DFT results

wurtzite aluminium nitride, Ga_Al–Li_Al pair, charge +1, spin 3/2, about Cs symmetry, nucleus: N with 3 Al at 1.87 Å and 1 Li at 2.01 Å, 3.28 Å from the atom with the most spin / r2SCAN on HSE06 geometries / ¹⁴N NQCC 1.61 MHz / Voronoi spin population of the atom 0.294 electrons
wurtzite gallium mononitride, Ag_Ga, charge -1, spin 1/2, about C3v symmetry, nucleus: N with 4 Ga at 1.96 Å, 5.35 Å from the atom with the most spin / r2SCAN on HSE06 geometries / ¹⁴N NQCC 0.10 MHz / Voronoi spin population of the atom 0.010 electrons
BN (F-43m), Fe on B's site, charge -1, spin 2, about D2d symmetry, nucleus: N with 4 B at 1.54 to 1.57 Å, 3.98 Å from the atom with the most spin, mean of 4 alike / r2SCAN on HSE06 geometries / ¹⁴N NQCC -0.46 MHz / Voronoi spin population of the atom 0.010 electrons